Simulation summary

Compound & Symmetry & System & Functional & Remark & Result \\
\hline
Pd$_{2}$NiCa$_{2}$ & #71 & - & DFT-r2SCAN & - & avg. imaginary dielectric constant from band-to-band transitions (800–2500 nm) 28.2; volume-normalized absorption cross-section of a small spherical particle in water, averaged over λ = 700–1350 nm 6.4 μm² per μm³; volume-normalized absorption cross-section of a small spherical particle in water, averaged over λ = 400–700 nm 19.7 μm² per μm³ \\
3R-copper gallium oxide & - & bands: hse06, direction: fastest, kelvin: 300, field: 300, length: 50, screening: 0.161 & ensemble Monte Carlo (on r2SCAN's valleys corrected by HSE06, with an input set by hand) & with an input chosen by hand, with imaginary phonons left out & mean electron velocity over the first 50 nm of travel (E = 300 kV/cm) 1.49 10⁷ cm/s; longitudinal electron mobility (∥ E, Monte Carlo) 180 cm²/(V s) \\